HSE06 predicts that Ge-site Bi in CaGeO8P2 (C2/c) (substitution level 1/4) has a substitution energy of 3.78 eV.